DFT results

| Formula | Space group | System | Theory | Result |
|---|---|---|---|---|
| Ti$_{2}$V$_{3}$C$_{4}$ | C2/m | - | r²SCAN | smallest interatomic separation 1.969 Å |
| delafossite AgAlO$_{2}$ | R$\bar{3}$m | Li$_{\mathrm{Al}}$ center, 1/16 substitution | r²SCAN | substitution energy 6.0 eV |